Calculated properties

According to r²SCAN, a single S atom inserted into amorphous Ta₄N₅ (mean value for the set of cells) (remark: not checked against measurements; leaves out a cell with no converged saddle; a learned potential made the glass) has a zero-point correction to the activation energy of permeation (from triplet S2 gas) of 0.03 eV.

At the r²SCAN level, the recoil ejection of HfF2 from the surface of amorphous HfO₂ with 6.7 OH per nm², then with OH replaced by F at 3.3 per nm² (kick along the outward normal to the entire HfF₂ group with the ligands it shares with neighbours, 4 Hf–O and 1 F–Hf surface bonds, Hf 1.91 Å beneath the top atom, cell area 1.19 nm², 0 K) (remark: a learned potential made the glass) shows a mean d_Hf-O to the surface prior to the kick of 2.10 angstrom, a F–Hf bond length to the surface before the recoil of 2.09 angstrom, a ⟨d(Hf-F)⟩ within the group before the kick of 2.01 angstrom, a total Bader charge of the group before recoil of 1.22 e, a q_Bader of the kicked Hf (before the kick) of 2.69 e and a mean partial charge from Bader analysis on the hafnium attached to it before momentum transfer of 2.67 e.

At the TASK level, In_As near the HfO₂/In-terminated InAs(001) interface (8.2 Å into the InAs from interface 1, the upper cation-terminated (001) face of InAs against HfO₂, site bonded to 4 In) (remark: one site in one model; not converged with the cell's size; the same calculation in HSE06 missed its lab check) shows an effective electron correlation energy, U_eff, of the defect in charge state +1 of 0.29 eV.

At the r2SCAN with semicore states level, an O atom (bonded to 4 In at 2.11 to 2.46 Å) in amorphous ternary oxide containing indium and zinc in a mole ratio of 5 to 1 (no defects, quench #3) (remark: such values missed their lab check; a learned potential made the glass) shows an oxygen-17 quadrupolar coupling C_Q of 3.41 MHz.

At the rev-vdW-DF2 level, Ru in place of one Si atom 5.0 Å below the Ni/Si-terminated NiSi(010) surface (axes b < a < c) shows a signed vertical distance of Ru above the clean slab's top atoms of -4.80 angstrom, an off-site relaxation distance of ruthenium of 0.41 angstrom, a nearest Ru–Ni separation of 2.41 angstrom, a nearest Ru–Si separation of 2.43 angstrom, an atoms-in-molecules (AIM) charge of ruthenium of -0.23 e and a maximal displacement magnitude among host atoms of 0.51 angstrom.

At the rev-vdW-DF2 level, an ordered monolayer of the carboxylic acid C7HF5O2 (R-COOH → RCOO* + ½ H2, R = pentafluorophenyl) on adsorbate-free Ta(110) surface (3.72 molecules per square nanometre, with 2 in the computational cell) (remark: this kind of calculation missed its lab check; a carboxylate has bent over, and binds through its carbon too) shows a SAM thickness (uncoated surface's top atom to molecules' top atom, H atoms excluded) of 7.4 angstrom.

According to DD-RSH-CAM, Sc-site B (BSc) in ScAl₇N₈ [#8] (ordered alloy) has a PL band width W(300 K) for electron capture by the +1 state of 0.76 eV.

At the HSE06 ΔSCF on r2SCAN+rVV10 geometries level, an Al atom (in C2H6AlO; bonded to O and C, and to 2 O of the surface) of the adsorbed product of the step O-AlEt2* + H2O → O-AlEt(OH)* + C2H6 (earlier: AlEt3 monomer binds at O-H and loses Et as C2H6) on hydroxylated (0001) surface of hexagonal La₂O₃ with 10.0 OH groups per nm² (θ = 0.83 nm⁻²) (remark: not checked against measurements; one of several forms of this termination; the surface is metastable, as it has a lower form; the product may have lower forms; a little less sure, as it converged slowly) shows an Al 2p3/2 BE shift vs. Al bonded to 3 C in AlEt3(g) of -1.99 eV.

At the HSE level, Tc on Zr's site in monoclinic ZrO2 [P21/c] (charge -3, spin 1, about C1 symmetry) (remark: this charge is never the stable one; the ground state is unsure) shows a total net spin on oxygen atoms of 0.28 electrons, a total net spin on technetium atoms of 1.87 electrons and a total net spin on zirconium atoms of -0.15 electrons.

At the HSE level, the Fe-Ca pair (FeGa–CaGa) in gallium nitride (charge +1, spin 5/2, about Cs symmetry, nucleus: N with 3 Ga at 1.97 Å and 1 Ca at 2.31 Å, 5.3 Å from the atom with the most spin) (remark: the ground state is unsure) shows an integrated p spin density inside the atomic PAW sphere of 0.493 electrons.

At the HSE level, the O-N pair (OC–NC) in 4H-silicon carbide (hexagonal and quasi-cubic C sites, net spin 1 μB at charge 0 and 0 μB at charge -1, metastable configuration at charge 0) (remark: one charge is never the lowest (negative U); it has rearranged away from the named sites) shows an acceptor ionization energy (0/-1) of 2.73 eV and a (0/-1) defect level below the bottom of the conduction band of 0.42 eV.

At the r2SCAN+rVV10//rev-vdW-DF2 level, the reaction Rh(cyclo[C(CHCH3)CHCHCHCH])* → Rh* + cyclo[C(CHCH3)CHCHCHCH]* on Rh(100) (remark: this method puts whole depositions too far uphill; an adsorbate's ring lies on the surface, and has nearly left its metal) shows a reaction energy for separately adsorbed reactants and products of -0.14 eV.

According to r2SCAN + harmonic transition-state theory, a Si dangling bond (backed by three Si, a centre of the Pb family) near the interface of (001) silicon with a SiO₂ overlayer (0.9 Å into the Si from interface 1, total charge -1, reaction: Si-H + H in a bond of the channel → bare Si + H2) (remark: one path at one site in one model; the bonds that change differ from those named; only H's modes are counted, with one too many at the saddle; no tunnelling; the same calculation in HSE06 missed its lab check) has a hydrogen/deuterium rate ratio of the back reaction at 125 °C of 2.3 and a hydrogen/deuterium rate ratio of the back reaction at 400 °C of 1.8.

According to GGA-PBEsol, a random distribution of Ru on the Zr sublattice of zirconium nitride [#225] (24% of Zr sites, equivalent to 12.0 per 100 total lattice sites) has a ρ_calc of 7.84 g cm⁻³ and a volume change relative to the perfect crystal with the same number of lattice sites (uncertainty at least 0.5 percentage points) of -3.5 %.

According to r2SCAN-D4/SMD//B3LYP-D4, the aqueous oxidation of the Si-Si bond of SiH(OSiH3)(SiH3)-SiH3 (a cluster model of silicon's native oxide) by H2O2 with HF (3 further explicit waters, etchant at 1 mol/L, its parts already together, multistep oxidation) (remark: this method missed its lab check) has a free energy of activation ΔG_act (25 °C, max. rise from reactants or any prior minimum) of 67.9 kJ mol⁻¹ and a log10 of the pseudo-first-order Eyring rate constant per bond in s⁻¹ at 25 °C and 1 mol/L preassociated etchant of 0.9.

At the RPBE-D3//r2SCAN+rVV10 level, GaMe3 adsorbed on fluorinated bixbyite Y2O3(111), with 9.3 F per nm² (undissociated, 0.52 molecules/nm²) (remark: not checked against measurements; one of several forms of this termination) shows a binding energy to the surface (negative if bound) of -1.01 eV.

At the RPBE//r2SCAN+rVV10 level, the etch step F(g) → F (on its neighbour Si), with none of the surface's bonds parted (the first reaction of F• near the Si-Si dimer bond of (*Si)2(*SiI)SiI) on I-terminated Si(100)-(2×1), one I per dimer atom (surface area of 1.18 nm² per cell) (remark: r2SCAN+rVV10 missed its lab check on barriers; a barrierless path may exist; a higher saddle may lie on the way; another bond may react more easily; includes the strain of a crowded layer; its electronic state is in doubt; semilocal DFT tends to lower or remove radicals' barriers; the etchant has already bound at the start; the path was followed in a higher electronic state; the saddle covers only a later part of the step; the saddle may be that of another motion) shows a transition-state energy vs. reactants at infinite separation of -2.25 eV.

According to r2SCAN+rVV10, the etch step (*O)3Si(OH) + H2O(g) → (*O)2Si(OH)2 + *OH (H2O breaking the Si-O back bond) on amorphous SiO₂ with a free OH density of 1.4 nm⁻² (surface Si with pre-reaction bonds to O of 1.62, 1.63, 1.65 and 1.66 Å, of which the 1.66 Å one breaks, lateral cell area 1.45 nm²) (remark: one patch of a glass that a learned potential made; one site of one small amorphous model; the surface is metastable, as it has a lower form) has a Si–O distance of the newly created bond at the product geometry of 1.64 angstrom and an O–H distance of the newly created bond at the product geometry of 0.97 angstrom.

According to r2SCAN molecular dynamics, the recoil ejection of H from the surface of GaAs(110) with one OH on each top Ga and one H on each top As (6.189 eV H recoil perpendicular to and away from the surface, outermost site, 1 H–O surface bond, cell area 1.35 nm², 0 K, one run) has a normal kinetic energy of the H atom at 1.63 fs of 4.53 eV, a normal kinetic energy of the H atom at 3.69 fs of 1.97 eV, a normal kinetic energy of the H atom at 7.06 fs of 0.66 eV, a normal kinetic energy of the H atom at 12.51 fs of 0.30 eV and a normal kinetic energy of the H atom at 19.84 fs of 0.22 eV.

At the ωB97M-V//r2SCAN+rVV10 level, the reaction HfH4* → Hf vacancy + HfH4(g) at a top Hf atom (originally bonded to 6 F) on HfOF₂ in amorphous form (surface area of 1.39 nm² per cell) (remark: not checked against measurements; one site of one small amorphous model) shows an etch product desorption energy of 4.70 eV.

At the GGA-PBEsol level, an SnS-type monolayer of SnTe (at +2% biaxial strain, in a form that is relaxed from a start with the two planes slid opposite ways, and the metals close together between the chalcogens, on the polar form's lattice) (remark: not checked against measurements; the gap closes, so it's sensitive to the k-mesh) shows an energy difference ΔE relative to the polar phase of 253.73 meV per 4-atom cell.

According to r2SCAN+rVV10//rev-vdW-DF2, adsorbed SiFI₃ on Co/Si-terminated CoSi₂(110) (remark: the same calculation in rev-vdW-DF2 missed its lab check on binding energies) has a G_ads (harmonic), 10 Pa, 200 °C of 0.20 eV, a G_ads (harmonic), 10 Pa, 300 °C of 0.47 eV and a G_ads (harmonic), 10 Pa, 400 °C of 0.73 eV.

At the optB88-vdW on rev-vdW-DF2 geometries level, an ordered monolayer of the thiol C11H24OS (R-SH → RS* + H*, R = 11-hydroxyundecyl, H* on a surface anion) on clean wurtzite ZnO(101̄0) (3.98 molecules per square nanometre, with 2 in the computational cell) (remark: this kind of calculation missed its lab check; such changes were mostly too negative) shows a coating-induced work function change Δφ from the vacuum level shift under flat-band conditions of -0.94 eV.

At the r2SCAN+rVV10 level, the reaction SiH3(NiPr2) → SiH3* + NiPr2* (dissociative adsorption) on clean tungsten (110) surface (A = 1.13 nm² per surface cell) (remark: not checked against measurements) shows a ΔE_ads before reaction (negative if bound) of -3.67 eV, an E_rxn (product vs. separated reactants) of -3.36 eV and a product energy referenced to the separated reactants, at the energetically preferred site found of -4.12 eV.

According to r2SCAN+rVV10, a B adatom on Cu(110) has a nearest-neighbour distance to Cu at the saddle point for the most facile hop of 1.95 angstrom, a height above the topmost atom of the clean surface at the saddle point of the lowest-barrier hop of 0.41 angstrom, a Bader partial charge at the lowest-barrier hop's transition state of -0.17 e and an adatom spin moment magnitude (Hirshfeld) at the lowest-barrier hopping saddle point of 0.00 μ_B.

According to PBEsol + Landauer transport, Ta_Al substitution at the (112)[11̄0] STGB in θ-CuAl₂ (solute concentration per unit boundary area: 1.21 nm⁻²) (remark: the same calculation in r2SCAN missed its lab check on pure metals' clean boundaries; may include another fault beside the boundary; a lower structure may exist; may not be converged) has a ΔRA relative to the clean boundary of 0.289 fΩ m², a RA of 0.805 fΩ m², an average reflection probability R of 45.3 % and a Landauer conductance per unit area of 0.5625 ×10¹⁵ S/m².

At the binary-encounter-Bethe (BEB) theory on G0W0 levels//ωB97X-D3(BJ) level, gaseous EtCOOH (name: propionic acid) (remark: not checked against measurements) shows a total electron-impact ionization cross section at 12 eV of 0.0722 Å², a total electron-impact ionization cross section at 15 eV of 0.735 Å², a total electron-impact ionization cross section at 20 eV of 2.84 Å², a total electron-impact ionization cross section at 30 eV of 6.38 Å², a total electron-impact ionization cross section at 50 eV of 9.68 Å² and a total electron-impact ionization cross section at 70 eV of 10.6 Å².

According to r²SCAN, BN [P63mc] (wurtzite structure, in tension along [10-10], other stresses relaxed) has a tensile Cauchy stress σ at a strain of 1% of 9.27 GPa, a tensile Cauchy stress σ at a strain of 2.5% of 22.3 GPa, a tensile Cauchy stress σ at a strain of 5% of 41.2 GPa, a tensile Cauchy stress σ at a strain of 7.5% of 56.3 GPa, a tensile Cauchy stress σ at a strain of 8.8% of 61.4 GPa and a tensile Cauchy stress σ at a strain of 10% of 65.8 GPa.

At the RPBE on rescaled r2SCAN geometries level, the V_Al–Cl complex in TiAlN₂ [#141] (nearest neighbours of Cl: 6 N, 3 Ti, 1 Al, one Ti displaced from its lattice site to an Al site) (remark: not checked against measurements; the small cell strains the interstitial, raising its energy; the lone vacancy reconstructs, with one Ti atom moved from its own site to a site of Al) shows an interstitial Cl–vacancy binding energy without zero-point correction (positive = attractive) of 1.34 eV and a trapping energy of interstitial chlorine at the vacancy (positive if trapping is favourable, including r2SCAN zero-point energy) of 1.33 eV.

At the RPBE//rev-vdW-DF2 level, Al(CH₃)₂/Al₃Ti(110) (Al termination, CH₃CH(CH₃)O precoverage 3.6 nm⁻²) (in-plane cell area 1.4 nm²) (remark: the same calculation in rev-vdW-DF2 missed its lab check on clean surfaces; the layer rearranges into a higher form than its reference, and a lower one may exist; an adsorbed state may be short-lived) shows a formation energy, ΔE_form, using solid Al, CH₄ gas and H₂ gas as references of 1.95 eV and a change in adsorbate binding energy from the clean surface (positive = weakened, negative = strengthened) of 0.91 eV.

According to PBEsol on HSE06 geometries, Mg on Ga's site next to Si on Ga's site in beta-Ga2O3 [C2/m] (charge +1, spin 1/2, on the Ga site with 4 O at a mean 1.84 Å and the Ga site with 6 O at a mean 2.00 Å, about C1 symmetry) has a total net spin on gallium atoms of -0.02 electrons, a total net spin on magnesium atoms of 0.00 electrons, a total net spin on oxygen atoms of 1.02 electrons and a total net spin on silicon atoms of 0.00 electrons.

At the RPBE level, a C adatom on Al(100) (remark: not checked against measurements) shows a ΔE_ads from the free atom (negative = exothermic) of -6.649 eV.